DFT results

A surface Zr atom (bonded to 6 O, and to O of the adsorbate; 1.7 Å below the adsorbate-free surface's top heavy atom) beside intact adsorbed BuOH on hydroxylated monoclinic ZrO2(-111), with 4.5 bridging OH per nm² (coverage 0.75 per nm²) was studied in r2SCAN+rVV10 (remark: a bond of the surface opens), where its minimum Zr–O bond length equals 2.07 Å, its length of the longest zirconium–oxygen bond equals 2.24 Å and its substrate–adsorbate bond distance d(Zr–O) equals 2.23 Å.